According to r2SCAN+rVV10, the ligand transfer F* + TiCl4 → Cl* + TiFCl3, which hands Cl to a top Sn atom (originally bonded to 6 F; already with 1 Cl in place of as many F) on SnF4(001) (1.65 nm² cell) (remark: the product has a lower form) has a d(Cl–Sn) of the new bond in the product of 2.52 Å.